Computed values

* AgPbAsS3(001) slab [P2_1/c, monoclinic], film thickness 10.9 Å: HSE valence band maximum below the vacuum level 5.95 eV
* Ca2MnBr6, selenium on the bromine site (Se_Br) (next to 2 Ca and 1 Mn) in a sheet, 1 out of 18: HSE valence band maximum below the vacuum level 7.23 eV